{"formula": "Al2 Ga1 P2 Sb1", "sg": "I4̄m2", "xc": "HSE12", "calculated band gap [eV]": 1.84}
{"formula": "Ni1 O1 Zr3", "sg": "Cmcm", "case": "biaxial ε∥ = +2%, (001) plane", "xc": "vdW-DF2", "volume [Å³ per atom]": 17.6}
{"formula": "Ca4 O1 S3", "sg": "Pmn2₁", "xc": "PBEsol", "lowest optical phonon at the zone centre (negative if imaginary) [cm⁻¹]": 41.50, "mean electronic relative permittivity": 4.037, "long-wavelength refractive index (mean over directions)": 2.009}
{"formula": "Ca1 Ge3 Ir1", "sg": "I4mm", "xc": "HSE06", "remark": "doubtful: it includes the strain energy of another functional's geometry", "formation energy [eV per atom]": -0.54}
{"formula": "LaCu", "sg": "P63/mmc", "xc": "HSE06", "density of states within about 0.2 eV of the Fermi level [states/eV per atom]": 0.976, "mean Fermi velocity [10⁵ m/s]": 4.166}
{"formula": "CuNi3Al4", "sg": "Cmmm", "xc": "r2SCAN", "density of states within about 0.2 eV of the Fermi level [states/eV per atom]": 0.307}
{"formula": "BeGa2Te3Se", "sg": "P1", "xc": "LDA", "calculated band gap [eV]": 0.85}
{"formula": "Al1 As1 O4", "sg": "P3₁21", "case": "biaxial ε∥ = +1.5%, (0001) plane", "xc": "HSE06", "lattice constant a [Å]": 5.186, "lattice constant c [Å]": 11.27, "density [g/cm³]": 3.149, "mean distance to the nearest neighbour [Å]": 1.682, "shortest distance from Al to its first shell of neighbours [Å]": 1.748, "longest distance from Al to its first shell of neighbours [Å]": 1.750, "measured": "unstrained Al1 As1 O4 (trigonal, P3121): density = 3.359 g/cm³; unstrained Al1 As1 O4 (α-quartz structure, P3121): a = 5.022, c = 11.215 Å (173 K, diffraction)"}
{"formula": "Bi1 K1 Te2", "sg": "R3m", "case": "under 3 GPa", "xc": "r2SCAN", "remark": "without LO-TO splitting", "highest zone-center phonon frequency [cm⁻¹]": 149}
{"formula": "Cd4 S2 Se3 Zn1", "sg": "R3m", "case": "biaxial ε∥ = +2%, (0001) plane", "xc": "Stillinger-Weber (force field)", "energy relative to the unstrained cell [meV/atom]": 8.058, "mean in-plane stress, positive in tension [GPa]": 2.487}
{"formula": "Rh2 Ti1 Zn1", "sg": "P4/mmm", "xc": "r2SCAN", "resistivity at 300 K [μΩ cm]": 18.4}
{"formula": "Sn5S2Se3", "sg": "I4/mmm", "xc": "HSE06", "formation energy [eV per atom]": -0.36}
{"formula": "Al3 Si2 Y3 Zn1", "sg": "P6̄2m", "xc": "PBEsol", "elastic constant C33 [GPa]": 156.7, "elastic constant C44 [GPa]": 79.17, "Poisson's ratio (Hill average)": 0.237, "longitudinal speed of sound in a polycrystal [km/s]": 6.066, "transverse speed of sound in a polycrystal [km/s]": 3.561, "elastic Debye temperature [K]": 439.8}
{"formula": "B1 Ni2", "sg": "I4/mcm", "case": "-2.4% uniaxial deformation along [001]", "xc": "PET-OMAD-S (machine-learned potential)", "lowest optical phonon at the zone centre (negative if imaginary) [cm⁻¹]": 149.1}
{"formula": "Ca1 Ga2 Ni1", "sg": "Cmcm", "case": "at the lattice parameters of CaZnGa₂", "xc": "r2SCAN+rVV10", "calculated band gap [eV]": 0.00}
{"formula": "Cd1 P1 Se1 Te2", "sg": "C2/m", "xc": "r2SCAN+D4", "calculated smallest direct gap [eV]": 1.091}
{"formula": "Mo1 Ru1 Ti1", "sg": "P4/nmm", "xc": "SevenNet-l3i5 (machine-learned potential)", "elastic constant C44 [GPa]": 57.67, "Poisson's ratio (Hill average)": 0.402, "longitudinal speed of sound in a polycrystal [km/s]": 5.570, "transverse speed of sound in a polycrystal [km/s]": 2.255, "elastic Debye temperature [K]": 307.1}
{"formula": "V3Te2", "sg": "I4/mmm", "xc": "LDA", "formation energy [eV per atom]": -0.22}
{"formula": "C1 Ga2 Ti6", "sg": "P4/mmm", "case": "-2% uniaxial deformation along [001]", "xc": "HSE06", "density of states within about 0.2 eV of the Fermi level [states/eV per atom]": 0.641, "energy relative to the unstrained cell [meV/atom]": 3.236, "uniaxial stress, positive in tension [GPa]": -3.429}
{"formula": "Si2 Sn1", "sg": "P2/m", "xc": "HSEsol", "calculated band gap [eV]": 0.43}
{"formula": "Ba4 Bi1 O1 P1", "sg": "I4mm", "xc": "PBEsol", "lowest optical phonon at the zone centre (negative if imaginary) [cm⁻¹]": 22.71}
{"formula": "N6 Nb2 W1 Zr3", "sg": "P3m1", "xc": "PBEsol", "bulk modulus [GPa]": 304}
{"formula": "Ir1 O2", "sg": "P4₂/mnm", "case": "+2% uniaxial deformation along [100]", "xc": "r2SCAN", "lattice constant c [Å]": 3.158, "density [g/cm³]": 11.67, "mean distance to the nearest neighbour [Å]": 1.962, "shortest distance from Ir to its first shell of neighbours [Å]": 1.962, "longest distance from Ir to its first shell of neighbours [Å]": 1.994, "mean transverse strain [%]": -0.864, "measured": "unstrained Ir1 O2 (P42/mnm): density = 11.7 g/cm³; unstrained Ir1 O2 (tetragonal, P42/mnm): a = 4.498, c = 3.154 Å"}
{"formula": "Ca5 Ga1", "sg": "P4/mmm", "xc": "PBEsol", "density of states within about 0.2 eV of the Fermi level [states/eV per atom]": 0.988, "shear modulus (Hill average) [GPa]": 14.71, "Young's modulus (Hill average) [GPa]": 36.23, "elastic constant C11 [GPa]": 49.92, "elastic constant C12 [GPa]": 2.48, "elastic constant C13 [GPa]": 16.64}